{"formula": "gas-phase dissociative electron attachment e⁻ + SbCl2(OSiMe3) → SbCl(OSiMe3) + Cl⁻", "xc": "PBE0-D3(BJ)//ωB97X-D3(BJ)", "remark": "not checked against measurements", "0 K thermochemical threshold energy [eV]": 0.01}